titanium orthosilicate (TiSiO4) (space group Cmmm, no. 65) by PBE+U => mh* (harmonic average over directions) 1.676 m0
2H-WSSe (space group P63mc, no. 186), two-dimensional structure, 1-layer by r2SCAN+rVV10 (remark: doubtful) => mh* (harmonic average over directions) 0.438 m0